{"compound": "orthorhombic LaCo3Pd2", "space_group": "Cmmm", "system": "uniaxial strain ∥ [010]: -1%", "method": "r2SCAN+rVV10", "average DOS within approximately ±0.2 eV of the Fermi level [states/eV per atom]": 0.846, "spin polarization ratio near the Fermi energy [%]": -67.46, "maximum atom-resolved spin moment [Bohr magnetons]": 1.900, "energy relative to the unstrained structure [meV/atom]": 0.687, "σ_uniaxial (tensile > 0) [GPa]": -1.185}
{"compound": "HgZn2S3", "space_group": "C2", "method": "PBEsol", "E_f [eV per atom]": -0.50}
{"compound": "orthorhombic AlB4N5", "space_group": "Imm2", "system": "+2% biaxial strain parallel to (001)", "method": "PET-OMat-S+D3(BJ) (machine-learned potential)", "average κL at 300 K [W m⁻¹ K⁻¹]": 134.3, "lattice thermal conductivity (κxx + κyy + κzz)/3 at 300 K with one isotope per element [W m⁻¹ K⁻¹]": 149.3}
{"compound": "zinc-blende ZnS", "space_group": "F-43m", "system": "-3% uniaxial strain along [001], other dimensions held", "method": "PBEsol", "energy relative to the unstrained structure [meV/atom]": 7.174, "σ_uniaxial (tensile > 0) [GPa]": -3.351}
{"compound": "tetragonal NbV2Au3", "space_group": "P4/mmm", "system": "in the unit cell of NbV2Rh3", "method": "PBEsol", "ρab (phonon-limited, 300 K) [μΩ cm]": 14.45, "phonon-limited electrical resistivity ρc at 300 K [μΩ cm]": 24.42, "EPC constant λ": 0.506, "electronic MFP λe (T = 300 K) [nm]": 5.092}
{"compound": "Mn2RuAl3", "space_group": "P4/mmm", "method": "LDA", "remark": "doubtful: it includes the strain energy of another functional's geometry", "E_f [eV per atom]": -0.32}
{"compound": "rhombohedral Cu2GeCl6", "space_group": "R-3", "method": "LDA", "stiffness matrix element C33 [GPa]": 39.29, "stiffness matrix element C44 [GPa]": 9.65, "Poisson's ratio (Voigt–Reuss–Hill average)": 0.297}
{"compound": "orthorhombic Cu2GeS2Te", "space_group": "Imm2", "system": "uniaxial strain ∥ [010]: -1%", "method": "HSE06", "cell volume per atom [Å3/atom]": 21.2}
{"compound": "trigonal ordered Ca2BO3Br0.5Cl0.5", "space_group": "P3m1", "method": "HSE06", "computed minimum direct band gap [eV]": 4.923, "hole conductivity effective mass (directional harmonic mean) [mₑ]": 1.317}
{"compound": "rhombohedral Ca2BN2I", "space_group": "R-3m", "method": "r²SCAN", "cell volume per atom [Å3/atom]": 20.2}
{"compound": "orthorhombic ordered Ga0.8Al0.2Sb", "space_group": "Imm2", "method": "PBEsol", "lowest optical phonon frequency at Γ (imaginary shown as negative) [cm^-1]": 45.95}
{"compound": "tetragonal Ti2NiPtGe2", "space_group": "P-4m2", "method": "LAK", "remark": "doubtful: it includes the strain energy of another functional's geometry", "mixing energy relative to TiPtGe and TiNiGe in the F-43m structure [meV/atom]": 19.65}
{"compound": "spinel CdIn2O4", "system": "uniaxial strain ∥ [001]: +1%", "method": "HSE06", "computed minimum direct band gap [eV]": 2.604, "energy relative to the unstrained structure [meV/atom]": 0.419, "σ_uniaxial (tensile > 0) [GPa]": 0.975}
{"compound": "orthorhombic Zr4CN3", "space_group": "Cmmm", "method": "r²SCAN", "cell volume per atom [Å3/atom]": 12.3}
{"compound": "Ac4N2O2BrCl", "space_group": "Cm", "method": "HSE06", "remark": "doubtful: it includes the strain energy of another functional's geometry", "mixing energy relative to Ac2NOCl and Ac2NOBr in the P3m1 structure [meV/atom]": 3.353}
{"compound": "monoclinic K2CaSnGeS4", "space_group": "Cm", "method": "r²SCAN", "cell volume per atom [Å3/atom]": 26.3}
{"compound": "rhombohedral InAgSSe", "space_group": "R-3m", "method": "HSE06", "computed Eg [eV]": 0.84}
{"compound": "Sr2PtAuN", "space_group": "P4/mmm", "method": "PBEsol", "ρ(300 K) [μΩ cm]": 10.4}
{"compound": "orthorhombic NbW2RuC4", "space_group": "Cmm2", "method": "r²SCAN", "average DOS within approximately ±0.2 eV of the Fermi level [states/eV per atom]": 0.252}
{"compound": "hexagonal Tl3BO3", "space_group": "P6_3/m", "method": "r²SCAN", "remark": "without LO-TO splitting", "top zone-centre optical mode [cm^-1]": 1211}
{"compound": "trigonal InGa5P3Sb3", "space_group": "P3m1", "system": "-1% biaxial strain parallel to (11-20)", "method": "r²SCAN", "energy relative to the unstrained structure [meV/atom]": 2.194, "half-trace of the in-plane stress tensor (compression negative) [GPa]": -1.399}
{"compound": "tetragonal Ti2TaVGe2", "space_group": "P-4m2", "method": "HSE06", "lowest optical phonon frequency at Γ (imaginary shown as negative) [cm^-1]": 114.0}
{"compound": "tetragonal Cu2YGaS4", "space_group": "I-4", "method": "LDA", "E_f [eV per atom]": -0.98}
{"compound": "spinel Zn2SnO4", "space_group": "Fd-3m", "method": "HSEsol+SOC", "cell volume per atom [Å3/atom]": 11.2}